- alpha-quartz germanium dioxide, diffusion of O-site C via O vacancies, path: the lowest for long-range travel along one line, charge -2: HSE06 (remark: a rival form or path lies close; not checked against measurements) minimum eigenvalue of ΔP_ij = P_ij(saddle) − ⟨P_ij(ground state)⟩, averaged over orientations, P being the elastic dipole tensor (positive for expansion) -9.0 eV, intermediate principal value of the saddle-point elastic dipole tensor relative to the orientation-averaged ground state (positive = expansive) 3.6 eV, max. principal value of the migration dipole tensor, transition state minus orientational average of the ground state (> 0 for expansion) 9.8 eV
- BN [F-43m], Ti migration by the vacancy mechanism, path: the lowest for long-range travel, on B's site, paired with a vacancy of B, charge -2: HSE06 (remark: not checked against measurements) minimum eigenvalue of ΔP_ij = P_ij(saddle) − ⟨P_ij(ground state)⟩, averaged over orientations, P being the elastic dipole tensor (positive for expansion) -20.3 eV, intermediate principal value of the saddle-point elastic dipole tensor relative to the orientation-averaged ground state (positive = expansive) 2.9 eV, max. principal value of the migration dipole tensor, transition state minus orientational average of the ground state (> 0 for expansion) 22.7 eV